Simulation summary

1. Ir2FeTi3 (P4/mmm, No. 123), (110) surface plane, 10.3 Å film: HSE06 (remark: doubtful: it includes the strain energy of another functional's geometry) E_surf 2.64 J/m2
2. Zn4CdSe2Te3 (R3m, No. 160), (11-20) surface plane, 4.2 Å film: r²SCAN E_surf 0.22 J/m2
3. Al4Mn (I4/m, No. 87), (110) surface plane, 13.2 Å film: MACE-MPA-0 (machine-learned potential) E_surf 1.35 J/m2
4. AgTi2 (I4/mmm, No. 139), (100) surface plane, 5.8 Å film: PBEsol E_surf 1.97 J/m2
5. Au2YbSi2 (I4/mmm, No. 139), (100) surface plane, 4.3 Å film: r²SCAN E_surf 1.09 J/m2
6. Ag4La5 (C2/m, No. 12), (010) surface plane, 6.0 Å film: PET-OMat-S (machine-learned potential) E_surf 0.67 J/m2
7. ZrHf3Mg3 (P6_3/m, No. 176), (0001) surface plane, 9.9 Å film: PBEsol E_surf 1.35 J/m2
8. AlCu2Co2 (I4/mmm, No. 139), (001) surface plane, 14.2 Å film: HSE06 (remark: doubtful: it includes the strain energy of another functional's geometry) E_surf 0.55 J/m2